DFT results

Formula & Case & Theory & Remark & Result \\
\hline
amorphous HfO$_{2}$–SiO$_{2}$–Al$_{2}$O$_{3}$ (47.4 mol% HfO$_{2}$, 37 mol% SiO$_{2}$, 15.6 mol% Al$_{2}$O$_{3}$) & - & r2SCAN+rVV10 & a learned potential made the glass & harmonic vibrational heat capacity per unit mass at 500 K 0.504 J g⁻¹ K⁻¹; harmonic vibrational heat capacity per unit mass at 600 K 0.529 J g⁻¹ K⁻¹ \\
amorphous Zr2Al2O7 & H on O's site, mean over sites, Fermi level at the valence band's top, against H2 molecules and O2 molecules & HSE & this method failed its lab check; a learned potential made the glass; the carrier often lies away from the defect & defect formation energy E$_{f}$ in the 0 charge state 5.51 eV; defect formation energy E$_{f}$ in the -1 charge state 10.08 eV \\